At the r2SCAN meta-GGA level, Ti4V3Fe5 (space group Amm2) shows a volume per atom of 14 A^3/atom.

According to r2SCAN meta-GGA, lanthanum rhodium palladium arsenide (La₂Rh₃PdAs₄) (space group P4̄m2) has a volume per atom of 19 A^3/atom.

According to r2SCAN+U, PuGeF7 (space group P21) has a volume per atom of 14 A^3/atom.

At the r2SCAN+rVV10 level, rubidium magnesium cadmium chloride (Rb₃Mg₂CdCl₉) (space group P3̄m1) shows a volume per atom of 26 A^3/atom.

According to r2SCAN+rVV10, calcium magnesium indium chloride (CaMgIn₂Cl₆) (space group R3̄) has a volume per atom of 26 A^3/atom.

At the r2SCAN+rVV10 level, the La-Fe compound LaFe (space group Fmmm) shows a volume per atom of 26 A^3/atom.

At the r2SCAN meta-GGA level, La12Ni6Te (space group Im-3) shows a volume per atom of 29 A^3/atom.

According to r2SCAN meta-GGA, Mg2Co3Ni (space group R-3m) has a volume per atom of 13 A^3/atom.